First-principles data

formula, space group, system, functional, remark, surface energy [J/m²]
AgCu2SbS4, I-42m, (102) surface, r2SCAN+rVV10, -, 0.5
(10-1) Hf3CuSi3 surface, C2/m, -, DFT (r2SCAN), -, 2.2
(11-21) YCo3Ni2 surface, P6/mmm, -, DFT (r2SCAN), -, 2.0
(111) Sm3Ga2Sn3 surface, Cmcm, -, DFT (r2SCAN), -, 0.9
(110) Sr2GaSbO6 surface, I4/m, -, r2SCAN+rVV10, -, 1.6
(015) Ba4N2Cl5 surface, Immm, -, r2SCAN+rVV10, -, 0.4
(10-10) AlSiCN surface, P3m1, -, DFT (r2SCAN), may be polar, 2.8
(11-2) Fe3Se4S2 surface, Pm, non-spin-polarized, DFT (r2SCAN), -, 0.8
(001) Pd3Cu13 surface, P4/mmm, -, DFT (r2SCAN), -, 1.7
double perovskite Cs2AgAsCl6, Fm-3m, (311) surface, r2SCAN+rVV10, -, 0.3
(010) Ti2NbSn surface, Cmcm, -, DFT (PBEsol), -, 1.8
(130) Bi3InO6 surface, Cmc21, -, DFT (r2SCAN), -, 0.5
(01-12) V3N2 surface, R-3c, -, DFT (r2SCAN), -, 2.3
HfOs, Pm-3m, (211) surface, DFT (r2SCAN), -, 3.1
(21-34) La3AlO6 surface, R-3, -, DFT (r2SCAN), -, 0.8
(110) Zr4Cu3 surface, I4/mmm, -, DFT (r2SCAN), -, 1.8